Simulation summary

V₂NaCl₆ (space group No. 12) by r²SCAN+U => V 3d PDOS at EF (states/eV/V atom) 1.19, Cl 3p PDOS at EF (states/eV/Cl atom) 0.065
Au₂PtSr₆ (space group No. 14) by DFT (r2SCAN) => Sr 4d PDOS at EF (states/eV/Sr atom) 0.56, Pt 5d PDOS at EF (states/eV/Pt atom) 0.058, Au 5d PDOS at EF (states/eV/Au atom) 0.027
Sn₃CuPt₄La₂ (space group No. 115) by DFT (r2SCAN) => La 5d PDOS at EF (states/eV/La atom) 0.66, La 4f PDOS at EF (states/eV/La atom) 0.078, Pt 5d PDOS at EF (states/eV/Pt atom) 0.29, Cu 3d PDOS at EF (states/eV/Cu atom) 0.13, Sn 5s PDOS at EF (states/eV/Sn atom) 0.034, Sn 5p PDOS at EF (states/eV/Sn atom) 0.44
Ni₈Si₂P (space group No. 71) by DFT (r2SCAN) => Ni 3d PDOS at EF (states/eV/Ni atom) 0.50, Si 3p PDOS at EF (states/eV/Si atom) 0.17, P 3p PDOS at EF (states/eV/P atom) 0.38
Au₅Rh₂La₄ (space group No. 10) by DFT (r2SCAN) => La 5d PDOS at EF (states/eV/La atom) 0.67, La 4f PDOS at EF (states/eV/La atom) 0.063, Rh 4d PDOS at EF (states/eV/Rh atom) 0.30, Au 5d PDOS at EF (states/eV/Au atom) 0.045
Au₃AgPd₄ (space group No. 10) by DFT (r2SCAN) => Pd 4d PDOS at EF (states/eV/Pd atom) 0.78, Ag 4d PDOS at EF (states/eV/Ag atom) 0.048, Au 5d PDOS at EF (states/eV/Au atom) 0.11
Bi₂Ag₂Ba (space group No. 139) by r²SCAN+rVV10 => Ba 5d PDOS at EF (states/eV/Ba atom) 0.45, Ag 4d PDOS at EF (states/eV/Ag atom) 0.056, Bi 6s PDOS at EF (states/eV/Bi atom) 0.045, Bi 6p PDOS at EF (states/eV/Bi atom) 0.63
Sc5Au2Si2 (space group Cmce) by DFT (r2SCAN) => Sc 3d PDOS at EF (states/eV/Sc atom) 0.87, Au 5d PDOS at EF (states/eV/Au atom) 0.065, Si 3p PDOS at EF (states/eV/Si atom) 0.21
Y₅Ca₃Se₈ (space group No. 166) by DFT (r2SCAN) => Ca 3d PDOS at EF (states/eV/Ca atom) 0.23, Y 4d PDOS at EF (states/eV/Y atom) 0.75, Se 4p PDOS at EF (states/eV/Se atom) 0.054
Mn2Te3 (space group P21/m) by DFT (r2SCAN) => Mn 3d PDOS at EF (states/eV/Mn atom) 0.17, Te 5s PDOS at EF (states/eV/Te atom) 0.007, Te 5p PDOS at EF (states/eV/Te atom) 0.53
Al₆CuFe₅ (space group No. 65) by DFT (r2SCAN) => Fe 3d PDOS at EF (states/eV/Fe atom) 0.48, Cu 3d PDOS at EF (states/eV/Cu atom) 0.041, Al 3p PDOS at EF (states/eV/Al atom) 0.095
RhNiCaSi₂ (space group No. 119) by DFT (r2SCAN) => Ca 3d PDOS at EF (states/eV/Ca atom) 0.32, Ni 3d PDOS at EF (states/eV/Ni atom) 0.77, Rh 4d PDOS at EF (states/eV/Rh atom) 0.62, Si 3p PDOS at EF (states/eV/Si atom) 0.39
PdRhMgY (space group No. 216) by DFT (r2SCAN) => Y 4d PDOS at EF (states/eV/Y atom) 0.52, Rh 4d PDOS at EF (states/eV/Rh atom) 0.45, Pd 4d PDOS at EF (states/eV/Pd atom) 0.26
IrRuCaGe₂ (space group No. 119) by DFT (r2SCAN) => Ca 3d PDOS at EF (states/eV/Ca atom) 0.38, Ru 4d PDOS at EF (states/eV/Ru atom) 0.84, Ir 5d PDOS at EF (states/eV/Ir atom) 0.37, Ge 4s PDOS at EF (states/eV/Ge atom) 0.070, Ge 4p PDOS at EF (states/eV/Ge atom) 0.23
CaAs₃ (space group No. 2) by DFT (r2SCAN) => Ca 3d PDOS at EF (states/eV/Ca atom) 0.005, As 4s PDOS at EF (states/eV/As atom) 0.001, As 4p PDOS at EF (states/eV/As atom) 0.021
AgPd₁₄Sb (space group No. 123) by DFT (r2SCAN) => Pd 4d PDOS at EF (states/eV/Pd atom) 1.23, Ag 4d PDOS at EF (states/eV/Ag atom) 0.081, Sb 5s PDOS at EF (states/eV/Sb atom) 0.086, Sb 5p PDOS at EF (states/eV/Sb atom) 0.29
Ce6SbS12 (space group R-3) by r²SCAN+rVV10 => Ce 5d PDOS at EF (states/eV/Ce atom) 0.025, Ce 4f PDOS at EF (states/eV/Ce atom) 3.28, Sb 5s PDOS at EF (states/eV/Sb atom) 0.11, Sb 5p PDOS at EF (states/eV/Sb atom) 0.014, S 3p PDOS at EF (states/eV/S atom) 0.049
Ir₄La₂AsP₃ (space group No. 115) by DFT (r2SCAN) => La 5d PDOS at EF (states/eV/La atom) 0.42, La 4f PDOS at EF (states/eV/La atom) 0.11, Ir 5d PDOS at EF (states/eV/Ir atom) 0.39, As 4s PDOS at EF (states/eV/As atom) 0.044, As 4p PDOS at EF (states/eV/As atom) 0.20, P 3p PDOS at EF (states/eV/P atom) 0.27
GeP₃ (space group No. 25) by DFT (r2SCAN) => Ge 4s PDOS at EF (states/eV/Ge atom) 0.11, Ge 4p PDOS at EF (states/eV/Ge atom) 0.22, P 3p PDOS at EF (states/eV/P atom) 0.22
Mo₂La₂Ge₂C (space group No. 12) by DFT (r2SCAN) => La 5d PDOS at EF (states/eV/La atom) 0.25, La 4f PDOS at EF (states/eV/La atom) 0.040, Mo 4d PDOS at EF (states/eV/Mo atom) 0.54, Ge 4s PDOS at EF (states/eV/Ge atom) 0.009, Ge 4p PDOS at EF (states/eV/Ge atom) 0.072, C 2p PDOS at EF (states/eV/C atom) 0.043
SnScLa₂O (space group No. 123) by DFT (r2SCAN) => La 5d PDOS at EF (states/eV/La atom) 0.43, La 4f PDOS at EF (states/eV/La atom) 0.094, Sc 3d PDOS at EF (states/eV/Sc atom) 1.05, Sn 5s PDOS at EF (states/eV/Sn atom) 0.027, Sn 5p PDOS at EF (states/eV/Sn atom) 0.22, O 2p PDOS at EF (states/eV/O atom) 0.014
SnPd₁₄V (space group No. 123) by DFT (r2SCAN) => V 3d PDOS at EF (states/eV/V atom) 1.91, Pd 4d PDOS at EF (states/eV/Pd atom) 0.93, Sn 5s PDOS at EF (states/eV/Sn atom) 0.080, Sn 5p PDOS at EF (states/eV/Sn atom) 0.31
Ta3V8Au (space group P3m1) by DFT (r2SCAN) => Ta 5d PDOS at EF (states/eV/Ta atom) 0.66, V 3d PDOS at EF (states/eV/V atom) 0.91, Au 5d PDOS at EF (states/eV/Au atom) 0.27
Mg₈Y₃ (space group No. 166) by DFT (r2SCAN) => Y 4d PDOS at EF (states/eV/Y atom) 1.16
Y₄GeTeS₂ (space group No. 10) by DFT (r2SCAN) => Y 4d PDOS at EF (states/eV/Y atom) 0.51, Ge 4s PDOS at EF (states/eV/Ge atom) 0.003, Ge 4p PDOS at EF (states/eV/Ge atom) 0.13, Te 5s PDOS at EF (states/eV/Te atom) 0.002, Te 5p PDOS at EF (states/eV/Te atom) 0.076, S 3p PDOS at EF (states/eV/S atom) 0.054
Al₂CuLa₂ (space group No. 12) by DFT (r2SCAN) => La 5d PDOS at EF (states/eV/La atom) 0.94, La 4f PDOS at EF (states/eV/La atom) 0.11, Cu 3d PDOS at EF (states/eV/Cu atom) 0.12, Al 3p PDOS at EF (states/eV/Al atom) 0.53
MnZr₃ (space group No. 63) by DFT (r2SCAN) => Zr 4d PDOS at EF (states/eV/Zr atom) 1.06, Mn 3d PDOS at EF (states/eV/Mn atom) 0.54
IrNi₅ (space group No. 189) by DFT (r2SCAN) => Ni 3d PDOS at EF (states/eV/Ni atom) 1.18, Ir 5d PDOS at EF (states/eV/Ir atom) 0.67
fcc Ni by DFT (r2SCAN) => Ni 3d PDOS at EF (states/eV/Ni atom) 1.10
Ni₁₀LaSi₂ (space group No. 71) by DFT (r2SCAN) => La 5d PDOS at EF (states/eV/La atom) 0.17, La 4f PDOS at EF (states/eV/La atom) 0.043, Ni 3d PDOS at EF (states/eV/Ni atom) 0.81, Si 3p PDOS at EF (states/eV/Si atom) 0.26
AlGa₂Pt₅ (space group No. 55) by DFT (r2SCAN) => Pt 5d PDOS at EF (states/eV/Pt atom) 0.24, Ga 4s PDOS at EF (states/eV/Ga atom) 0.036, Ga 4p PDOS at EF (states/eV/Ga atom) 0.25, Al 3p PDOS at EF (states/eV/Al atom) 0.092
HfTiCoCu (space group F-43m) by DFT (r2SCAN) => Hf 5d PDOS at EF (states/eV/Hf atom) 0.46, Ti 3d PDOS at EF (states/eV/Ti atom) 0.76, Co 3d PDOS at EF (states/eV/Co atom) 0.16, Cu 3d PDOS at EF (states/eV/Cu atom) 0.097